Calculated properties

We ran Boltzmann equation in r2SCAN+U, with Mg's mass set to 65.4 on V₆Mg₄Ca₅O₂₄ (I4₁22) (temperature: 300, mass of: Mg, mass: 65.4) and found that its Tr(κ_ph)/3 at room temperature from the phonon Boltzmann equation at the r2SCAN+U level, with one atomic species assigned a different mass is 2.87 W/(m K), its phonon thermal conductivity κ_ph in the best heat-conducting direction at room temperature with the mass of one atomic species altered (Boltzmann transport, r2SCAN with a Hubbard U correction) is 3.03 W/(m K), its lowest directional κ_L at room temperature (r2SCAN+U, phonon BTE, one element's mass altered) is 2.55 W/(m K), its ratio of κ_ph in the most conductive direction to that in the least conductive at room temperature with one element assigned a different mass (BTE, r2SCAN with Hubbard U) is 1.19, its average κ_L without isotope scattering at room temperature (r2SCAN+U BTE, one element's mass changed) is 2.88 W/(m K) and its mean relative phonon linewidth at room temperature (BTE, r2SCAN+U, one element's mass changed) is 2.01 %.